Simulation summary

| Formula | Space group | Case | Functional | Remark | Result |
|---|---|---|---|---|---|
| 15R-ZnS | R3m, #160 | antimony on the sulfur site (site 4 of 5), Sb doping level: 6.67% | DFT (PBEsol) | doubtful: the moment doesn't fit the electron count, so bands are partly filled on this k-mesh | net magnetic moment of the simulation cell (spin only) 0.750 μB; highest spin moment of any atom 0.168 μB |
| rock-salt BaO | Fm-3m, #225 | silicon on the oxygen site, Si doping level: 12.5% | DFT-LDA | - | net magnetic moment of the simulation cell (spin only) 2 μB; highest spin moment of any atom 0.458 μB |
| Sr2SnO4 | Cmce, #64 | sodium on the strontium site, 1 out of 8 | vdW-DF | - | net magnetic moment of the simulation cell (spin only) 0.999 μB; highest spin moment of any atom 0.290 μB |
| Zn2SiO4-I | - | antimony on the zinc site (site 2 of 2), 1 out of 12 | DFT-LDA | - | net magnetic moment of the simulation cell (spin only) 0.993 μB |
| FeCl3 | P1, #1 | tellurium on the chlorine site (site 3 of 6), 1 out of 24 | r2SCAN+D3(BJ) | - | net magnetic moment of the simulation cell (spin only) 1 μB; highest spin moment of any atom 3.807 μB |
| CsK2Br3 | P-3m1, #164 | neutral cesium vacancy, supercell size: 24 atoms | revTPSS | - | net magnetic moment of the simulation cell (spin only) 1 μB; highest spin moment of any atom 0.081 μB |
| chalcopyrite AgInS2 | I-42d, #122 | vanadium on the indium site, 1 out of 10 | r2SCAN+rVV10 | - | net magnetic moment of the simulation cell (spin only) 2 μB; highest spin moment of any atom 1.736 μB |
| Fe3S8 | R-3 | neutral S vacancy (3-fold site), 33-atom cell | HSE06 hybrid DFT | doubtful | net magnetic moment of the simulation cell (spin only) 3.997 μB; highest spin moment of any atom 1.187 μB |